Computed values

Calculations on holes in the valence band of antifluorite sodium monosulfide with HSE06 + SOC yield a Seebeck coefficient at 900 K (doping 1e+18 per cm³) of 906 μV/K, a Seebeck coefficient at 900 K (doping 1e+19 per cm³) of 708 μV/K, a Seebeck coefficient at 900 K (doping 1e+20 per cm³) of 510 μV/K and a Seebeck coefficient at 900 K (doping 1e+21 per cm³) of 312 μV/K.

Calculations on K3SbTe3 (P213) with HSE06 yield an electronic permittivity of 4.70, a refractive index of 2.17, a birefringence of 0.000, a reflectance below the gap of 0.136 and an electronic polarisability of 36.1 Å³ per formula unit.

With r2SCAN, we obtain for CuCd2GaSe4 (No. 121) a rms displacement along one axis (Cd, 0 K) of 4.6 pm and a rms displacement along one axis (Cd, 300 K) of 13.3 pm.

With r2SCAN, we obtain for the Nb 3d core level of BaNb2O6 (C2221) (reference: niobium, in space group 229) a binding energy from the valence band top of 204.49 eV, a binding energy shift of 2.19 eV, an initial state part of the shift of 0.42 eV and a screening part of the shift of 1.77 eV.

With r2SCAN+rVV10, we obtain for In3AsSe3 (Pmn21) a mean phonon frequency (In) of 122 cm-1, a mean phonon frequency (As) of 179 cm-1 and a mean phonon frequency (Se) of 136 cm-1.

Calculations on BaBi3Fe3TiO12 (No. 146) (at 300 K) with r2SCAN+U yield a lattice thermal conductivity (a) of 1.8 W/(m K), a lattice thermal conductivity (b) of 1.8 W/(m K) and a lattice thermal conductivity (c) of 2.0 W/(m K).

Calculations on Ba4NiSbO8 (No. 65) (at 300 K) with r2SCAN+U yield a lattice thermal conductivity (a) of 5.2 W/(m K), a lattice thermal conductivity (b) of 3.8 W/(m K) and a lattice thermal conductivity (c) of 5.3 W/(m K).

With HSE06 + SOC, we obtain for conduction electrons in half-Heusler yttrium palladium bismuthide a Seebeck coefficient at 300 K (doping 1e+18 per cm³) of -24 μV/K, a Seebeck coefficient at 300 K (doping 1e+19 per cm³) of -317 μV/K, a Seebeck coefficient at 300 K (doping 1e+20 per cm³) of -197 μV/K and a Seebeck coefficient at 300 K (doping 1e+21 per cm³) of -48 μV/K.